Simulation summary

crystal; space group; functional; remark; result
ScCuAuAl; F-43m; r2SCAN; -; states at the Fermi level 0.38 per eV per atom
Fe2NiIr; Cmmm, no. 65; r2SCAN; -; "field gradient Vzz (Fe) -4.91 ×10²¹ V/m²; field gradient's asymmetry (Fe) 0.04; field gradient Vzz (Ni) -3.66 ×10²¹ V/m²; field gradient's asymmetry (Ni) 0.70; quadrupole coupling size (Ni) 14.3 MHz; highest NQR line (Ni) 7.72 MHz"
MnInCr4Se8; F-43m, no. 216; r2SCAN; -; bulk modulus 69 GPa
YGaSi; Imma, no. 74; r2SCAN; -; "field gradient Vzz (Si) 2.30 ×10²¹ V/m²; field gradient's asymmetry (Si) 0.41"
Tl2Cu3Br8; C2/m; r²SCAN+rVV10; -; net magnetic moment 0.00 μB/atom
Ca3Ag2Au9; Immm; r2SCAN; -; "plasma frequency 4.16 eV; rms Fermi velocity 7.70 ×10⁵ m/s; resistivity times mean free path 23.4 ×10⁻¹⁶ Ω m²; lowest plasma frequency 3.58 eV; highest plasma frequency 4.95 eV; resistivity times mean free path along best axis 16.3 ×10⁻¹⁶ Ω m²"
InRhPuO6; P-31c, no. 163; r2SCAN; -; hole mass (in the ab plane) 3.9 m_e
CaPd6Ag5; Immm, no. 71; r2SCAN; -; "mean Bader basin volume (Ca) 11.4 Å³; mean Bader basin volume (Pd) 17.7 Å³; mean Bader basin volume (Ag) 16.3 Å³"
VRhAs; Pnma, no. 62; r2SCAN; -; net magnetic moment 0.00 μB/atom
LiAuSn; P63/mmc, no. 194; r2SCAN; -; bulk modulus 70 GPa
Fe2Pd6Ga; C2/m, no. 12; r2SCAN; -; "field gradient Vzz (Fe) -5.06 ×10²¹ V/m²; field gradient's asymmetry (Fe) 0.03; field gradient Vzz (Ga) 3.18 ×10²¹ V/m²; field gradient's asymmetry (Ga) 0.60; quadrupole coupling size (Ga) 13.1 MHz; highest NQR line (Ga) 6.95 MHz"
ZrTa3Si2; Fmm2, no. 42; r2SCAN; -; "shear modulus 126 GPa; Young's modulus 313 GPa; Poisson ratio 0.24; density 11.4 g/cm³; hydrostatic bulk modulus 200 GPa; universal anisotropy index 0.18"
KPdF3; Pm-3m, no. 221; r²SCAN shifted to the HSE06 gap; -; "refractive index at long wavelengths 1.86; electronic permittivity 3.47; refractive index at 589 nm 1.98; Abbe number 9.4; onset of direct absorption at 1 per μm 4.04 eV; calculated onset above band gap 0.44 eV"
Rb3Bi3US8; R-3m, no. 166; r²SCAN+rVV10; -; "nearest neighbours (U–S) 2.73 Å; nearest neighbours (Bi–S) 2.83 Å; nearest neighbours (Rb–S) 3.30 Å"
Y3SnS2; P-3m1; r2SCAN; -; volume 23.8 Å³/atom
Ce2HCl3; C2/m, no. 12; r²SCAN+U; -; distance to the next valence band of its spin 0.20 eV
ZnZrF6; R-3, no. 148; r2SCAN; -; "electron density of states mass 8.0 m_e; effective density of conduction states at 300 K 5.7e+20 per cm³; distance to the next conduction band 0.09 eV; hole mass 2.6 m_e; hole density of states mass 12 m_e; effective density of valence states at 300 K 1.1e+21 per cm³"
TlBiP2Se6; P21/c, no. 14; r²SCAN+rVV10; -; formation energy -0.31 eV/atom
LaFe2Si; R-3m, no. 166; r2SCAN; -; "colour CIELAB (L*) 80; colour CIELAB (a*) -2; colour CIELAB (b*) 4; colour CIELAB (C*) 4"
Au7In2Bi; Cmmm, no. 65; r2SCAN; -; "absorption of a small sphere in water (400 to 700 nm) 17 μm²/μm³; absorption of a small sphere in water (700 to 1350 nm) 3.0 μm²/μm³"
ScFe2BP; I4mm, no. 107; r2SCAN; -; "electrons per atom (filled shells, P 3p) 3.8; band centre from the Fermi level (filled shells, P 3p) -5.30 eV"
Sr2NdCu2GaO7; Ima2; r2SCAN; -; "hole mass (along b) 0.34 m_e; hole mass (along c) 0.51 m_e"
YPd12In3; P4/mmm, no. 123; r2SCAN; metallic, and in good metals electrons carry most of the heat; "bulk over shear modulus 3.62; longitudinal sound speed 4.39 km/s; transverse sound speed 1.97 km/s; mean sound speed 2.22 km/s; Debye temperature 261 K; minimum lattice thermal conductivity 0.72 W/(m K)"
C17H19ClN2O; P-1, no. 2; r²SCAN+rVV10; -; calculated least direct gap 1.85 eV
Sc6NS5; C2/m, no. 12; r2SCAN; -; "permittivity at 633 nm (ε1) -3.7; permittivity at 633 nm (ε2) 4.8"
Ca2Ni4Sn3Ge; P-4m2, no. 115; r2SCAN; -; calculated band gap 0.00 eV
Pt3AlSi5; C2/c, no. 15; r2SCAN; -; "wavelength (dip in reflectance) 510 nm; reflectance (dip in reflectance) 32 %"
Rb2Li2TiS4; P42/mcm, no. 132; r²SCAN+rVV10; -; "mean Bader basin volume (Rb) 28.1 Å³; mean Bader basin volume (Li) 3.5 Å³; mean Bader basin volume (Ti) 9.9 Å³; mean Bader basin volume (S) 37.4 Å³"
Y5Ni2Cu; I4/mcm; r2SCAN; -; "interband ε2 (3 eV) 9.9; interband ε2 (5 eV) 4.4"
Sc11Pt4Al9; Cmmm; r2SCAN; -; "mean Bader charge (Sc) 1.45 e; mean Bader charge (Pt) -2.54 e; mean Bader charge (Al) -0.65 e"
CsMgGaBr4; P21/m, no. 11; r²SCAN+rVV10 shifted to the HSE06 gap; -; "onset of direct absorption at 1 per μm 3.92 eV; calculated onset above band gap 0.01 eV; onset of direct absorption at 10 per μm 4.18 eV; direct absorption at 589 nm 0.00 per μm; efficiency of an ideal solar cell 0.5 μm thick by direct absorption 0.1 %"
CrPuS3; Pnma, no. 62; HSE06; -; calculated least direct gap 0.79 eV